First-principles data

Compound	Case	Functional	Quadrupole coupling constant of ⁶⁷Zn [MHz]	Voronoi spin population of the atom [electrons]
wurtzite ZnO	Va_Zn–Mg_Zn center, charge -1, spin 1/2, about Cs symmetry, nucleus: Zn with 4 O at 1.96 to 1.99 Å, 3.56 Å from the atom with the most spin, mean of 2 alike	r2SCAN on HSE06 geometries	3.11	0.000